{"formula": "Li₆MgTe₄", "sg": "P4₂/nmc", "xc": "r2SCAN+rVV10", "CB to CB+1 separation ΔE at the CBM k-point [eV]": 0.01, "smallest energy separation to the next band among states near the valence band maximum [eV]": 0.00, "minimum eigenvalue of the hole effective-mass tensor [m₀]": 0.95, "highest hole effective mass in any crystal direction [m₀]": 1.03, "magnitude of the exchange splitting of the valence band edge [eV]": 0.00, "splitting between the top two valence bands at the VBM [eV]": 0.00}
{"formula": "BeSiB₂N₄", "sg": "Pmn2₁", "xc": "DFT-r2SCAN", "CB to CB+1 separation ΔE at the CBM k-point [eV]": 1.16, "smallest energy separation to the next band among states near the valence band maximum [eV]": 0.17, "minimum eigenvalue of the hole effective-mass tensor [m₀]": 0.46, "highest hole effective mass in any crystal direction [m₀]": 3.14, "magnitude of the exchange splitting of the valence band edge [eV]": 0.00, "splitting between the top two valence bands at the VBM [eV]": 0.25}
{"formula": "LaBiGa2O6", "sg": "Cmc21", "xc": "DFT-r2SCAN", "CB to CB+1 separation ΔE at the CBM k-point [eV]": 0.02, "smallest energy separation to the next band among states near the valence band maximum [eV]": 0.27, "minimum eigenvalue of the hole effective-mass tensor [m₀]": 1.03, "highest hole effective mass in any crystal direction [m₀]": 3.06, "magnitude of the exchange splitting of the valence band edge [eV]": 0.00, "splitting between the top two valence bands at the VBM [eV]": 0.47}
{"formula": "BeAs2O6", "sg": "C2/c", "xc": "r2SCAN+rVV10", "CB to CB+1 separation ΔE at the CBM k-point [eV]": 0.85, "smallest energy separation to the next band among states near the valence band maximum [eV]": 0.14, "minimum eigenvalue of the hole effective-mass tensor [m₀]": 1.64, "highest hole effective mass in any crystal direction [m₀]": 16.83, "magnitude of the exchange splitting of the valence band edge [eV]": 0.00, "splitting between the top two valence bands at the VBM [eV]": 0.41}
{"formula": "Rb3K(TeO3)2", "sg": "P-3", "xc": "r2SCAN+rVV10", "CB to CB+1 separation ΔE at the CBM k-point [eV]": 1.13, "smallest energy separation to the next band among states near the valence band maximum [eV]": 0.18, "minimum eigenvalue of the hole effective-mass tensor [m₀]": 1.35, "highest hole effective mass in any crystal direction [m₀]": 4.65, "magnitude of the exchange splitting of the valence band edge [eV]": 0.00, "splitting between the top two valence bands at the VBM [eV]": 0.40}
{"formula": "cubic double perovskite strontium aluminum tantalate", "xc": "DFT-r2SCAN", "CB to CB+1 separation ΔE at the CBM k-point [eV]": 0.00, "smallest energy separation to the next band among states near the valence band maximum [eV]": 0.00, "minimum eigenvalue of the hole effective-mass tensor [m₀]": 1.80, "highest hole effective mass in any crystal direction [m₀]": 1.80, "magnitude of the exchange splitting of the valence band edge [eV]": 0.00, "splitting between the top two valence bands at the VBM [eV]": 0.00}
{"formula": "K₂AgNbS₄", "sg": "Fddd", "xc": "r2SCAN+rVV10", "CB to CB+1 separation ΔE at the CBM k-point [eV]": 0.25, "smallest energy separation to the next band among states near the valence band maximum [eV]": 0.00, "minimum eigenvalue of the hole effective-mass tensor [m₀]": 0.87, "highest hole effective mass in any crystal direction [m₀]": 3.31, "magnitude of the exchange splitting of the valence band edge [eV]": 0.00, "splitting between the top two valence bands at the VBM [eV]": 0.21}
{"formula": "NaLu₂AgO₄", "sg": "P-3m1", "xc": "r2SCAN+rVV10", "CB to CB+1 separation ΔE at the CBM k-point [eV]": 2.05, "smallest energy separation to the next band among states near the valence band maximum [eV]": 0.55, "minimum eigenvalue of the hole effective-mass tensor [m₀]": 2.07, "highest hole effective mass in any crystal direction [m₀]": 29.33, "magnitude of the exchange splitting of the valence band edge [eV]": 0.00, "splitting between the top two valence bands at the VBM [eV]": 0.84}
{"formula": "GaCl3", "sg": "C2/m", "xc": "DFT-r2SCAN", "CB to CB+1 separation ΔE at the CBM k-point [eV]": 0.30, "smallest energy separation to the next band among states near the valence band maximum [eV]": 0.00, "minimum eigenvalue of the hole effective-mass tensor [m₀]": 2.90, "highest hole effective mass in any crystal direction [m₀]": 11.15, "magnitude of the exchange splitting of the valence band edge [eV]": 0.00, "splitting between the top two valence bands at the VBM [eV]": 0.10}
{"formula": "rutile-type zirconia", "xc": "r2SCAN+rVV10", "CB to CB+1 separation ΔE at the CBM k-point [eV]": 0.20, "smallest energy separation to the next band among states near the valence band maximum [eV]": 0.53, "minimum eigenvalue of the hole effective-mass tensor [m₀]": 1.88, "highest hole effective mass in any crystal direction [m₀]": 2.01, "magnitude of the exchange splitting of the valence band edge [eV]": 0.00, "splitting between the top two valence bands at the VBM [eV]": 0.55}
{"formula": "wurtzite MgTe", "sg": "P63mc", "xc": "r2SCAN+rVV10", "CB to CB+1 separation ΔE at the CBM k-point [eV]": 0.41, "smallest energy separation to the next band among states near the valence band maximum [eV]": 0.00, "minimum eigenvalue of the hole effective-mass tensor [m₀]": 0.90, "highest hole effective mass in any crystal direction [m₀]": 1.74, "magnitude of the exchange splitting of the valence band edge [eV]": 0.00, "splitting between the top two valence bands at the VBM [eV]": 0.03}
{"formula": "KBaBi(BO₃)₂", "sg": "C2/m", "xc": "r2SCAN+rVV10", "CB to CB+1 separation ΔE at the CBM k-point [eV]": 0.77, "smallest energy separation to the next band among states near the valence band maximum [eV]": 0.00, "minimum eigenvalue of the hole effective-mass tensor [m₀]": 0.60, "highest hole effective mass in any crystal direction [m₀]": 14.55, "magnitude of the exchange splitting of the valence band edge [eV]": 0.00, "splitting between the top two valence bands at the VBM [eV]": 0.20}
{"formula": "GaVI3", "sg": "R3c", "xc": "r2SCAN+rVV10", "CB to CB+1 separation ΔE at the CBM k-point [eV]": 0.19, "smallest energy separation to the next band among states near the valence band maximum [eV]": 0.00, "minimum eigenvalue of the hole effective-mass tensor [m₀]": 6.16, "highest hole effective mass in any crystal direction [m₀]": 7.97, "magnitude of the exchange splitting of the valence band edge [eV]": 0.57, "splitting between the top two valence bands at the VBM [eV]": 0.25}
{"formula": "hexagonal dysprosium hydroxide", "sg": "P6₃/m", "xc": "r2SCAN+rVV10", "CB to CB+1 separation ΔE at the CBM k-point [eV]": 1.90, "smallest energy separation to the next band among states near the valence band maximum [eV]": 0.69, "minimum eigenvalue of the hole effective-mass tensor [m₀]": 0.64, "highest hole effective mass in any crystal direction [m₀]": 2.25, "magnitude of the exchange splitting of the valence band edge [eV]": 0.00, "splitting between the top two valence bands at the VBM [eV]": 0.79}
{"formula": "Sr3Al2O6", "sg": "I4/mmm", "xc": "DFT-r2SCAN", "CB to CB+1 separation ΔE at the CBM k-point [eV]": 1.79, "smallest energy separation to the next band among states near the valence band maximum [eV]": 0.07, "minimum eigenvalue of the hole effective-mass tensor [m₀]": 0.77, "magnitude of the exchange splitting of the valence band edge [eV]": 0.00, "splitting between the top two valence bands at the VBM [eV]": 0.11}
{"formula": "CaAs₂O₆", "sg": "P-31m", "xc": "r2SCAN+rVV10", "CB to CB+1 separation ΔE at the CBM k-point [eV]": 1.70, "smallest energy separation to the next band among states near the valence band maximum [eV]": 0.02, "minimum eigenvalue of the hole effective-mass tensor [m₀]": 3.51, "highest hole effective mass in any crystal direction [m₀]": 8.13, "magnitude of the exchange splitting of the valence band edge [eV]": 0.00, "splitting between the top two valence bands at the VBM [eV]": 0.22}